* cyclo[C(CH2CH3)CH2CH2CH2CH2CH2]* + * → cyclo[C(CH2CH3)CH2CH2CH2CH2CH]* + H* over Ru(10-15): harmonic transition-state theory on r2SCAN+rVV10//rev-vdW-DF2 (remark: the same calculation in rev-vdW-DF2 missed its lab check on barriers) log10 of the forward rate constant in s⁻¹ (200 °C) 11.9, log10 of the forward rate constant in s⁻¹ (300 °C) 12.1, log10 of the forward rate constant in s⁻¹ (400 °C) 12.3, log10 of the backward rate constant in s⁻¹ (300 °C, per site at unit coverages) 3.6